Simulation summary

According to r2SCAN+rVV10, K2CuBeCl6 (P21/m) has an E<sub>form</sub> of -1.70 eV atom⁻¹.
According to r²SCAN, tetragonal Gd<sub>3</sub>Pt<sub>5</sub>Se (I4/mmm, tetragonal) has an E<sub>form</sub> of -1.30 eV atom⁻¹.
At the r2SCAN+U level, monoclinic Mn<sub>2</sub>(SO<sub>4</sub>)<sub>3</sub> (C2, monoclinic) shows an E<sub>form</sub> of -1.60 eV atom⁻¹. Experimentally, Mn2(SO4)3 (phase not stated) has a formation enthalpy of -635 kcal/mol (298 K).
At the r2SCAN+rVV10 level, monoclinic LiPb<sub>2</sub>O<sub>2</sub>Br (Cm, monoclinic) shows an E<sub>form</sub> of -1.43 eV atom⁻¹.
At the r2SCAN+rVV10 level, monoclinic ordered Cd<sub>0.5</sub>Zn<sub>0.5</sub>Cl<sub>2</sub> (Pc, monoclinic) shows an E<sub>form</sub> of -1.41 eV atom⁻¹.
At the r2SCAN+rVV10 level, CmWO3N (P1) shows an E<sub>form</sub> of -2.49 eV atom⁻¹.
At the r²SCAN level, NaEuS2 (R-3m) shows an E<sub>form</sub> of -1.80 eV atom⁻¹.
According to r2SCAN+rVV10, triclinic CsHPO<sub>3</sub> (P-1, triclinic) has an E<sub>form</sub> of -2.03 eV atom⁻¹.
According to GGA-PBE, trigonal TaBeBC (P-3m1, trigonal) has an E<sub>form</sub> of -0.51 eV atom⁻¹.
At the r²SCAN level, hexagonal Ni<sub>2</sub>AlSi (P6<sub>3</sub>/mmc, hexagonal) shows an E<sub>form</sub> of -0.58 eV atom⁻¹.
According to r²SCAN, BaRu2O7 (C2) has an E<sub>form</sub> of -1.39 eV atom⁻¹.
At the r2SCAN+rVV10 level, orthorhombic RuNbI<sub>6</sub> (F222, orthorhombic) shows an E<sub>form</sub> of -0.35 eV atom⁻¹.